Simulation summary

SCAN gives zinc-blende CuCl (F-43m) a formation energy of -0.5 eV/atom. Experimentally, it has a formation enthalpy of -137.2 kJ/mol (nantokite, 298 K).

HSE06 gives inverse spinel nickel ferrite (Imma) (remark: the highest polar mode's) a TO phonon at Γ of 689 cm⁻¹.